DFT results

With PBE, we obtain for GeSi2O6 in C2 (+1.5% shear strain between [100] and [010]) an average nearest-neighbor distance of 1.645 Å, a min. Si–1NN distance of 1.627 Å and a distance from Si to its farthest first-shell neighbor of 1.637 Å.
With PBE, we obtain for TiGe in F-43m (on the lattice of PbGe) an average nearest-neighbor distance of 2.788 Å and an average distance from the Ti site to its 4 nearest neighbors of 2.788 Å.
Calculations on FePtNi2 in Pmma, orthorhombic (+2.4% [100] uniaxial strain, lateral dimensions fixed) with PBEsol yield an average nearest-neighbor distance of 2.472 Å, a min. Fe–1NN distance of 2.395 Å and a distance from Fe to its farthest first-shell neighbor of 2.763 Å.
Calculations on Sn2GeSiO8 in P2/m, monoclinic (+2.25% (001) biaxial strain, out-of-plane dimension fixed) with PBE yield an average nearest-neighbor distance of 1.930 Å, a min. Si–1NN distance of 1.789 Å and a distance from Si to its farthest first-shell neighbor of 1.936 Å.
With PBEsol, we obtain for NaPtGe3 in I4mm (on the lattice of SrPtGe3) an average nearest-neighbor distance of 2.642 Å and an average distance from the Na site to its 17 nearest neighbors of 3.402 Å.
Calculations on HfTiCu2Ge2 in I4mm, tetragonal (+3.6% (110) biaxial strain, out-of-plane dimension fixed) with PBEsol yield an average nearest-neighbor distance of 2.604 Å, a min. Cu–1NN distance of 2.566 Å and a distance from Cu to its farthest first-shell neighbor of 3.015 Å.
Calculations on HfMoSeTe3 in P3m1, trigonal (at the lattice parameters of TiMoSeTe3) with rev-vdW-DF2 yield an average nearest-neighbor distance of 2.725 Å and an average distance from the Hf site to its 6 nearest neighbors of 2.758 Å.
Calculations on copper indium oxide (CuInO2) in P3m1, trigonal (-2.25% (0001) biaxial strain, out-of-plane dimension fixed) with PBE yield an average nearest-neighbor distance of 2.058 Å, a min. Cu–1NN distance of 1.991 Å and a distance from Cu to its farthest first-shell neighbor of 2.209 Å.
Calculations on Ti2Ta3Nb3C4 in P3m1, trigonal (-1.5% [0001] uniaxial strain, lateral dimensions fixed) with r²SCAN yield an average nearest-neighbor distance of 2.171 Å, a min. C–1NN distance of 2.150 Å and a distance from C to its farthest first-shell neighbor of 2.188 Å.
Calculations on Sc2YN3 in P-3m1, trigonal (at the lattice parameters of Sc2InN3) with PBEsol yield an average nearest-neighbor distance of 2.252 Å and an average distance from the Y site to its 6 nearest neighbors of 2.332 Å.
Calculations on MgCr2O4 in Cmc21 (+1% uniaxial strain along [001], other dimensions held) with PBE yield an average nearest-neighbor distance of 2.000 Å, a min. O–1NN distance of 1.980 Å and a distance from O to its farthest first-shell neighbor of 2.278 Å.
Calculations on SnGe5N8 in Pm, monoclinic (sheared by +1.8% between the [001] and [010] axes) with PBEsol yield an average nearest-neighbor distance of 1.849 Å, a min. Ge–1NN distance of 1.804 Å and a distance from Ge to its farthest first-shell neighbor of 1.894 Å.